Bi₂MgO₆ in C2/m
functional: r²SCAN
mean distance from the Mg site to its 4 nearest neighbours: 2.145 Å